DFT results

With DFT (PBEsol), we obtain for Ba2Al3Ag [R-3m] an E_form of -0.23 eV atom⁻¹.

With DFT (r2SCAN), we obtain for MgSnBr6 [R-3] (-1.5% biaxial strain in the (0001) plane) an εzz (z normal to the (0001) plane) of 0.967 %.

Calculations on GaBAsSb [Cc] with DFT (r2SCAN) (remark: without LO-TO splitting) yield a top zone-centre optical mode of 575 1/cm.

Calculations on Ta2ZrVN4 [P4mm] with DFT (PBEsol) (remark: not the ground state; doubtful; without LO-TO splitting) yield a top zone-centre optical mode of 682 1/cm.

Calculations on Ga2AlB3N2As4 [Cm] with DFT (r2SCAN) yield a minimum optical phonon frequency ω_min at the Γ point (imaginary modes negative) of 72.13 1/cm.

Calculations on Ga3P2As [P3m1] (-2.25% biaxial strain in the (0001) plane) with DFT (PBEsol) (remark: without LO-TO splitting) yield a top zone-centre optical mode of 374 1/cm.

Calculations on kesterite-type Cu2ZnGeTe4 (-1.5% biaxial strain in the (001) plane) with DFT (LDA) yield a total energy per atom referenced to zero strain of 2.797 meV per atom and an average in-plane stress (tensile positive) of -1.182 GPa.

With DFT (r2SCAN), we obtain for MgHg2Te3 [P3m1] a V/N of 34.9 Å^3/atom.